First-principles data

Calculations on Cu(111) with Pd in a quarter of its top layer with r2SCAN+rVV10 (remark: the added element's arrangement is assumed) yield a work function of 5.0 eV.

Calculations on a Zr-for-Si substitution (ZrSi) in alpha-quartz SiO$_{2}$ (P3$_{2}$21) (net magnetization 0 μB (q = 0), 1 μB (q = -1)) with hybrid DFT (HSE06) (remark: the same atoms are lower as another defect; from an extrapolated curve; such values missed their lab check) yield a relaxation energy (charge -1, from the geometry of charge 0) of 1.59 eV and a Huang Rhys factor (charge -1, from the geometry of charge 0) of 50.

Calculations on the gas-phase reaction WCl4(NMe2)2 → WCl4(NMe2) + NMe2 with ωB97M(2)//PBE0-D3(BJ) (remark: not checked against measurements) yield a bond dissociation enthalpy at 298 K of 227.5 kJ/mol.

Calculations on an O vacancy holding two H in amorphous Ga-Zn oxide (Ga:Zn = 5:1) (8 sampled sites that can trap electrons, Fermi level at the conduction band minimum) with HISS (remark: a learned potential made the glass; not checked against measurements) yield a share of sites whose stable charge is 0 of 100 %.

With ωB97M-V//ωB97X-D3(BJ), we obtain for the vapor-phase ligand metathesis of Pt(CH$_{2}$CHCH$_{2}$)$_{2}$ with Zn(C$_{2}$H$_{5}$)$_{2}$ giving Pt(CH$_{2}$CHCH$_{2}$)(C$_{2}$H$_{5}$) and Zn(CH$_{2}$CHCH$_{2}$)(C$_{2}$H$_{5}$) (remark: not checked against measurements; the saddle lies below the separated products) an activation enthalpy at 298 K (from separated reactants, singlet path) of 35.9 kJ/mol.

With rev-vdW-DF2, we obtain for CHCHCHCHCH adsorbed on RhAl(110) exposing both Al and Rh atoms (remark: this method missed its lab check) a formation energy (against CH4(g) and H2(g)) of 5.84 eV.

Calculations on (La, Nb)-codoped t-ZrO$_{2}$ (P42/nmc) with dopants on 12.5% and 12.5% of cation sites, respectively (σ = 0, single SQS configuration, Zr$_{24}$La$_{4}$Nb$_{4}$O$_{64}$) with r2SCAN+rVV10 yield a mean Bader charge of La of 2.16 e, a mean Bader charge of Zr of 2.69 e, a mean Bader charge of Nb of 2.83 e and a mean Bader charge of O of -1.32 e.

Calculations on the Kr + Pd system (two neutral atoms in free space) (lowest electronic state found, relative to the separated-atom limit) with scalar-relativistic LDA (remark: not checked against measurements) yield an interaction energy (1.3 Å apart) of 45.43 eV, an interaction energy (1.4 Å apart) of 28.63 eV, an interaction energy (1.5 Å apart) of 17.78 eV, an interaction energy (1.6 Å apart) of 10.74 eV, an interaction energy (1.8 Å apart) of 3.299 eV and an interaction energy (2 Å apart) of 0.421 eV.

Calculations on interstitial C in 4H-SiC (P63mc) (4H polytype, charge -1, spin 1/2, about Cs symmetry, nucleus: C with 4 Si at 1.86 to 1.89 Å, 2.79 Å from the atom with the most spin, mean of 2 alike) with r2SCAN on HSE06 geometries (remark: in a test radical the isotropic part was over 25% off the all-electron value) yield an isotropic ¹³C hyperfine coupling a of 17.3 MHz and an axial ¹³C hyperfine coupling b (A∥ = a + 2b) of 2.54 MHz.

With HSE06 on r2SCAN+rVV10 geometries, we obtain for (Mg, Zr)-codoped AlN in the rocksalt structure (12.5% and 12.5% of cation sites, respectively) (σ = 0, single SQS configuration, Al$_{36}$Mg$_{6}$Zr$_{6}$N$_{48}$) (remark: not checked against measurements) a highest filled level relative to the wurtzite phase's (aligned at the anions) of 0.00 eV and a lowest empty level relative to the wurtzite phase's (aligned at the anions) of -0.23 eV.

Calculations on the gas-phase reaction SiCl4 → SiCl3 + Cl with a collision-limit estimate on ωB97M(2)//PBE0-D3(BJ) with Lindemann falloff (remark: not checked against measurements) yield a log10 of an upper bound on the rate constant in s⁻¹ (300 °C, in 100 Pa of N2) of -24.9.

Calculations on gaseous Ni(EtCp)F (name: (ethylcyclopentadienyl)fluoronickel) with ωB97M-V//ωB97X-D3(BJ) (remark: spin-contaminated) yield a C 2p share of the orbital emptied by vertical ionization of 84 %, a Ni 3d share of the orbital emptied by vertical ionization of 9 % and a root-mean-square radius of the orbital emptied by vertical ionization of 1.9 Å.

With a collision-limit estimate on ωB97M-V//PBE0-D3(BJ), we obtain for the gas-phase reaction SnMe3(NHEt) → SnMe3 + NHEt (remark: not checked against measurements) a log10 of an upper bound on the high-pressure rate constant in s⁻¹ (200 °C) of -13.2, a log10 of an upper bound on the high-pressure rate constant in s⁻¹ (300 °C) of -7.6 and a log10 of an upper bound on the high-pressure rate constant in s⁻¹ (400 °C) of -3.7.

Calculations on a Re-for-Si substitution (ReSi) in beta-Si$_{3}$N$_{4}$ (net magnetization 1 μB (q = -2), 0 μB (q = -3)) with hybrid DFT (HSE06) (remark: one charge is never the lowest (negative U); such energies were too low in their lab check) yield a vertical emission energy if radiative (electron capture at charge -2) of 1.21 eV, a vertical photoionization energy (electron release from charge -3) of 3.02 eV, a vertical emission energy if radiative (hole capture at charge -3) of 2.75 eV and a vertical photoionization energy (hole release from charge -2) of 4.56 eV.

With RPBE//rev-vdW-DF2, we obtain for the elementary step Ru(CH$_{2}$CHCHCH$_{2}$)(CO)$_{2}$* + * → Ru(CO)$_{2}$* + CH$_{2}$CHCHCH$_{2}$* on Ru(0001) (remark: the saddle has no imaginary mode on a rigid slab) an activation barrier from the adsorbed reactant of 0.63 eV.

With DLPNO-CCSD(T)/CBS//B3LYP-D4 plus ωB97M-V/SMD solvation, we obtain for the scission of the Si-N bond of Si(NH$_{2}$)$_{2}$(OH)-NHSiH$_{3}$ (a Si3N4 model cluster) by OH⁻ in aqueous solution (3 added explicit waters, c(etchant) = 1 mol/L, along the associative path) (remark: this method missed its lab check; ωB97M-V's Si-N barriers are far below those from measured etch rates) a Gibbs energy barrier at 25 °C (largest rise from the reactants or any minimum reached first) of 64.0 kJ/mol and a log10 of the Eyring rate per bond in s⁻¹ (25 °C, 1 mol/L of etchant) of 1.6.

With PBE0-D3(BJ), we obtain for the gas-phase reaction AgCl(PH3) → AgCl + PH3 a Ag-P distance to the leaving ligand in the reactant of 2.313 Å, a total Wiberg-Mayer bond order to the leaving ligand of 0.47, a relaxed force constant of the bond that breaks of 126 N/m, a Bader charge on the leaving ligand in the reactant of 0.25 e and an electronic dissociation energy to unrelaxed fragments of 146 kJ/mol.

With r2SCAN+rVV10, we obtain for CH$_{3}$F on an amorphous Al$_{2}$O$_{3}$ film surface with [OH] = 7.2 nm⁻² (coverage 0.90 × 10¹⁴ cm⁻², molecular state) (remark: one small patch, and a learned potential made the glass; the surface is metastable, as it has a lower form) a deformation energy of the surface of 0.22 eV, a deformation energy of the adsorbate of 0.04 eV, an interaction energy of the deformed adsorbate and surface of -0.91 eV, a nonlocal dispersion term of the adsorption energy of -0.15 eV, a zero-point energy change on adsorption of 0.05 eV and a highest harmonic wavenumber of the adsorbate of 3183 cm-1.

With r2SCAN with half a core hole, we obtain for an O atom (neighbours Zn at 1.96 Å (which has 4 O), Zn at 1.98 Å (4 O), In at 2.19 Å (6 O), In at 2.22 Å (4 O); 2.51 Å from the defect) at an O vacancy (charge 0; the missing O was bonded to 2 In and 1 Zn; nearest metals In at 1.6 Å, In at 1.7 Å, Zn at 2.2 Å, Ga at 3.2 Å and Zn at 3.3 Å) in amorphous InGaZnO4 of low density (5.24 g/cm³) (1 eV broadening, energy scale calibrated to ZnO's measured peak) (remark: not checked against measurements; a learned potential made the glass) a peak cross-section of the O K-edge absorption (1st of 3 peaks) of 1.13 Mb, a peak cross-section of the O K-edge absorption (2nd of 3 peaks) of 0.95 Mb and a peak cross-section of the O K-edge absorption (3rd of 3 peaks) of 0.81 Mb.

With CCSD(T)//ωB97X-D3(BJ), we obtain for the gas-phase electron-impact dissociative ionization e + SeOF → SeF⁺ + O + 2e (remark: not checked against measurements) a thermochemical threshold energy at 0 K of 14.11 eV.

Calculations on an In atom (neighbours O at 2.09, 2.12, 2.17 and 2.44 Å; nearest metal Ga at 2.96 Å; 4.09 Å from the defect) with the most spin in its sphere at an O vacancy holding one H (charge 0; as H on metal; the missing O was bonded to 3 Ga; nearest metals Ga at 1.8 Å, Ga at 1.9 Å, Ga at 2.2 Å, Ga at 3.3 Å and In at 3.9 Å) in amorphous In-Ga mixed oxide with a molar In-to-Ga ratio of 1:5 with DFT (r2SCAN) (remark: not checked against measurements; a learned potential made the glass; the structure isn't a minimum in HSE06; this method's Ga and In couplings were 30 to 70% too small in two measured radicals; the isotropic part lacks core polarization; this form is never the stable one in HSE06) yield an isotropic ¹¹⁵In hyperfine coupling of 5469 MHz, a principal ¹¹⁵In hyperfine value (smallest in size) of 5380 MHz, a principal ¹¹⁵In hyperfine value (middle in size) of 5387 MHz and a principal ¹¹⁵In hyperfine value (largest in size) of 5639 MHz.

Calculations on Ca-doped monoclinic Hf$_{0.5}$Zr$_{0.5}$O$_{2}$ (P21/c) with Ca on 6.25% of cation sites and charge-compensating vacancies on 3.12% of O sites (σ = 0, single SQS configuration, Hf$_{15}$Zr$_{15}$Ca$_{2}$O$_{62}$) with r2SCAN+rVV10 yield a density of 7.593 g/cm³ and an effective polar phonon frequency of 343 cm-1.

Calculations on the gas-phase dissociative ionization e⁻ + HfEtCl3 → HfEtCl2 + Cl⁺ + 2 e⁻ with r2SCAN-D4//ωB97X-D3(BJ) (remark: not checked against measurements) yield a thermochemical threshold energy at 0 K of 18.48 eV.

With rev-vdW-DF2, we obtain for the reaction Ni(iPr-amd)* → Ni(CH3CH(CH3)NC(CH2)NCH(CH3)CH3)* + H* on Si-terminated NiSi2(111) (iPr-amd: N,N'-diisopropylacetamidinate) (remark: this method puts whole depositions too far uphill) a reaction energy (each species adsorbed separately) of 0.78 eV.